{"formula": "L12 Co3Ta", "sg": "Pm-3m, No. 221", "case": "at 5 GPa", "xc": "RPBE", "N(E_F) [states/eV per atom]": 0.781, "⟨v_F⟩ [10⁵ m/s]": 2.979}
{"formula": "body-centered cubic Ge", "sg": "Im-3m, No. 229", "case": "at 0.5 GPa", "xc": "DFT (PBE)", "N(E_F) [states/eV per atom]": 0.516, "⟨v_F⟩ [10⁵ m/s]": 15.59, "elastic tensor component C11 [GPa]": 46.57, "elastic tensor component C12 [GPa]": 76.41, "elastic tensor component C44 [GPa]": 16.63}
{"formula": "TiTe2", "sg": "P63/mmc", "case": "on the lattice of MoTe2", "xc": "r2SCAN+rVV10", "N(E_F) [states/eV per atom]": 0.461}
{"formula": "WSiC2", "sg": "P-4m2", "xc": "vdW-DF-cx", "N(E_F) [states/eV per atom]": 0.683, "⟨v_F⟩ [10⁵ m/s]": 4.144}
{"formula": "orthorhombic SnGeTe2", "sg": "Pmn21, No. 31", "case": "at 4 GPa", "xc": "rev-vdW-DF2", "N(E_F) [states/eV per atom]": 0.072}
{"formula": "tetragonal InYN2", "sg": "P4/mmm, No. 123", "case": "-1% biaxial strain in the (001) plane", "xc": "r2SCAN meta-GGA", "N(E_F) [states/eV per atom]": 0.004, "energy relative to the unstrained structure [meV per atom]": 3.150, "average in-plane stress (σ_xx + σ_yy)/2 (tensile > 0) [GPa]": -3.503}
{"formula": "orthorhombic Pt2GeSi", "sg": "Pmn21, No. 31", "case": "+2% biaxial strain in the (010) plane", "xc": "PW91", "N(E_F) [states/eV per atom]": 0.246}
{"formula": "Cu", "xc": "DFT (PBE)", "N(E_F) [states/eV per atom]": 0.306, "⟨v_F⟩ [10⁵ m/s]": 10.92, "Hill shear modulus [GPa]": 50.48, "VRH Young's modulus [GPa]": 135.1, "elastic tensor component C11 [GPa]": 174.0, "elastic tensor component C12 [GPa]": 122.0, "measured": "shear modulus 46.4 GPa (fcc), Young's modulus 124 GPa (fcc), C11 168.3 GPa (fcc), C12 121 GPa (fcc, single crystal)"}
{"formula": "monoclinic NiHf3Si4", "sg": "Pm, No. 6", "case": "at 7.5 GPa", "xc": "DFT-LDA", "N(E_F) [states/eV per atom]": 0.471}
{"formula": "hexagonal ZnGeN2", "sg": "P-6m2, No. 187", "case": "on the lattice of ZnSiN2", "xc": "optB86b-vdW", "N(E_F) [states/eV per atom]": 0.305}
{"formula": "tetragonal RuLaKO4", "sg": "I4mm, No. 107", "case": "+3% biaxial strain in the (001) plane", "xc": "DFT (PBEsol)", "N(E_F) [states/eV per atom]": 0.713, "energy relative to the unstrained structure [meV per atom]": 21.55, "average in-plane stress (σ_xx + σ_yy)/2 (tensile > 0) [GPa]": 8.147}
{"formula": "rhombohedral Pb6PAs3", "sg": "R-3m, No. 166", "case": "+1.5% biaxial strain in the (0001) plane", "xc": "DFT (PBEsol)", "remark": "doubtful: the k-mesh, or the interpolation on it, may be too coarse", "N(E_F) [states/eV per atom]": 0.154}
{"formula": "4H hexagonal Ag", "xc": "r2SCAN meta-GGA", "N(E_F) [states/eV per atom]": 0.263}
{"formula": "Hf3NbC4", "sg": "Pm-3m", "case": "at 8 GPa", "xc": "DFT (PBE)", "remark": "doubtful", "N(E_F) [states/eV per atom]": 0.193}
{"formula": "trigonal Rh2PtRu3", "sg": "P3m1, No. 156", "case": "-3% biaxial strain in the (0001) plane", "xc": "DFT (PBE)", "N(E_F) [states/eV per atom]": 1.136}
{"formula": "ZnSiPSb", "sg": "R3m", "case": "on the lattice of ZnSiPBi", "xc": "PBE+SOC", "N(E_F) [states/eV per atom]": 0.549, "⟨v_F⟩ [10⁵ m/s]": 4.303}